DFT results

r2SCAN+rVV10 gives stannite Cu2GeTe4Zn a Cu 3d orbital occupancy per atom of 9.8, an occupied Cu 3d band centre relative to EF of -2.59 eV, a Zn 3d orbital occupancy per atom of 10, an occupied Zn 3d band centre relative to EF of -7.62 eV, a Ge 4s orbital occupancy per atom of 1.5 and an occupied Ge 4s band centre relative to EF of -9.80 eV.

r²SCAN predicts that Zn3In3Ga8 (Immm) has a Ga 4s orbital occupancy per atom of 1.2, an occupied Ga 4s band centre relative to EF of -5.99 eV, a Ga 4p orbital occupancy per atom of 2.2 and an occupied Ga 4p band centre relative to EF of -3.95 eV.

r2SCAN+rVV10 predicts that C15H12CdN4O4 (P-1) has a N 2p orbital occupancy per atom of 3.4, an occupied N 2p band center relative to the valence band maximum of -4.75 eV, a H 1s orbital occupancy per atom of 0.7 and an occupied H 1s band center relative to the valence band maximum of -6.13 eV.

r²SCAN gives ZrTiCu2Ge4 (P4mm) a Zr 4d orbital occupancy per atom of 3.2, an occupied Zr 4d band centre relative to EF of -2.27 eV, a Ti 3d orbital occupancy per atom of 3.0, an occupied Ti 3d band centre relative to EF of -1.70 eV, a Cu 3d orbital occupancy per atom of 9.7 and an occupied Cu 3d band centre relative to EF of -3.38 eV.

r²SCAN predicts that magnesium orthotitanate (Pbam) has a Ti 3d orbital occupancy per atom of 1.9, an occupied Ti 3d band center relative to the valence band maximum of -3.30 eV, an O 2p orbital occupancy per atom of 5.2 and an occupied O 2p band center relative to the valence band maximum of -2.31 eV.

r²SCAN gives As4HfNi4TiZr (Pm) a Hf 5d orbital occupancy per atom of 3.2, an occupied Hf 5d band centre relative to EF of -3.33 eV, a Zr 4d orbital occupancy per atom of 3.2, an occupied Zr 4d band centre relative to EF of -3.08 eV, a Ti 3d orbital occupancy per atom of 2.9 and an occupied Ti 3d band centre relative to EF of -2.35 eV.

r2SCAN+rVV10 gives Cl6NaRb2Tl3 (C2/m) a Rb 4p orbital occupancy per atom of 6.0, an occupied Rb 4p band center relative to the valence band maximum of -9.05 eV, a Tl 6s orbital occupancy per atom of 1.9, an occupied Tl 6s band center relative to the valence band maximum of -2.98 eV, a Tl 6p orbital occupancy per atom of 0.8 and a Cl 3p orbital occupancy per atom of 5.6.

r²SCAN predicts that La3Mg3Pd2Pt (P-62m) has a Pt 5d orbital occupancy per atom of 9.3 and an occupied Pt 5d band centre relative to EF of -3.39 eV.